r2SCAN+rVV10 predicts that a pseudomorphic Pd film on W(100) (1 ML coverage) (remark: the slab's magnetism may be an artefact) has an electron work function of 4.97 eV, a nearest-neighbor distance from the first layer to substrate W of 2.71 Å, an average Bader charge of the first-layer atoms of -0.52 e, a magnitude of the topmost atomic layer's Hirshfeld magnetic moment per atom (spin only) of 0.01 μB and an ε_d − E_F (top layer) of -2.70 eV. PBEsol on rescaled r2SCAN geometries gives a free-standing (100) slab, 0.73 nm thick, of PtAl in P2_13 (6 atomic layers, both surfaces Al/Pt-terminated and cleaved 0.92 Å above the next Al/Pt layer) (remark: this method missed its lab check on elements' work functions) a Φ of 4.62 eV. r2SCAN+rVV10 predicts that a full inhibitor layer of tris(dimethylamino)(methyl)silane (bound by SiMe(NMe2)3 → SiC5H15N2* + C2H6N*) on clean Mo(110) surface (1.54 nm² supercell, coverage of 1.3 molecules/nm²) has a workfunction of 2.78 eV. rev-vdW-DF2 gives an adlayer of OH on Si-terminated CoSi2(111) (1.12 nm² cell) (remark: the surface itself rearranges; lies above a mixture of thinner and denser layers in rev-vdW-DF2; the thin slab's top layer has slid) a surface work function at 5.4 adsorbates/nm² of 4.79 eV, a layer-averaged Bader charge of the adsorbates at a surface density of 5.4 nm⁻² of -0.80 e, a surface work function at 8.1 adsorbates/nm² of 4.70 eV, a layer-averaged Bader charge of the adsorbates at a surface density of 8.1 nm⁻² of -0.80 e, a surface work function at 9.9 adsorbates/nm² of 4.72 eV and a layer-averaged Bader charge of the adsorbates at a surface density of 9.9 nm⁻² of -0.79 e. rev-vdW-DF2 gives an adlayer of atomic P on Ir(111) (1.03 nm² cell) a surface work function at 13.6 adsorbates/nm² of 5.03 eV, a layer-averaged Bader charge of the adsorbates at a surface density of 13.6 nm⁻² of 0.14 e, a surface work function at 15.5 adsorbates/nm² of 4.83 eV, a layer-averaged Bader charge of the adsorbates at a surface density of 15.5 nm⁻² of 0.10 e, a surface work function at 17.4 adsorbates/nm² of 4.46 eV and a layer-averaged Bader charge of the adsorbates at a surface density of 17.4 nm⁻² of 0.08 e. r2SCAN+rVV10 predicts that one niobium adatom on free-standing graphene bearing a Stone-Wales defect (adsorbed state, 72-atom supercell of the sheet) has a work function on the side with the atom of 4.15 eV. rev-vdW-DF2 gives an adlayer of CHC on Si-terminated NbSi2(10-12) (1.53 nm² cell) (remark: the surface itself rearranges; lies above a mixture of thinner and denser layers in rev-vdW-DF2) a surface work function at 9.8 adsorbates/nm² of 3.58 eV and a layer-averaged Bader charge of the adsorbates at a surface density of 9.8 nm⁻² of -1.86 e. r2SCAN+rVV10 predicts that a pseudomorphic Al film on Mg(0001) (3 ML coverage) has an electron work function of 4.44 eV, a nearest-neighbor distance from the first layer to substrate Mg of 2.95 Å and a magnitude of the topmost atomic layer's Hirshfeld magnetic moment per atom (spin only) of 0.00 μB. PBEsol on rescaled r2SCAN geometries gives a freestanding [10-10]-oriented nanowire, 1.23 nm in diameter, of TaN (tantalum mononitride) in P-6m2 (56-atom Ta28N28 repeat unit) (remark: this method missed its lab check on elements' work functions) a Φ of 4.10 eV. PBEsol on rescaled r2SCAN geometries predicts that a freestanding [100]-oriented nanowire, 0.44 nm in diameter, of IrSi (iridium monosilicide) in Pnma (6-atom Ir3Si3 repeat unit) (remark: this method missed its lab check on elements' work functions; partly reconstructed from the ideal cut) has a Φ of 4.61 eV. rev-vdW-DF2 predicts that atomic iodine adsorbed as a layer on Pt(111) (1.29 nm² of surface per periodic cell) has a surface work function at 3.1 adsorbates/nm² of 4.77 eV, a layer-averaged Bader charge of the adsorbates at a surface density of 3.1 nm⁻² of 0.09 e, a surface work function at 3.9 adsorbates/nm² of 4.70 eV, a layer-averaged Bader charge of the adsorbates at a surface density of 3.9 nm⁻² of 0.07 e, a surface work function at 4.7 adsorbates/nm² of 4.68 eV and a layer-averaged Bader charge of the adsorbates at a surface density of 4.7 nm⁻² of 0.05 e. rev-vdW-DF2 predicts that an adlayer of NH2 on Ni/Si-terminated NiSi(010) (axes b < a < c) (1.16 nm² cell) (remark: the surface itself rearranges; at best metastable in rev-vdW-DF2; the program warned about an electronic state; may be far too high, as forms that rebuild the surface were set aside) has a surface work function at 13.9 adsorbates/nm² of 2.15 eV and a layer-averaged Bader charge of the adsorbates at a surface density of 13.9 nm⁻² of -0.82 e.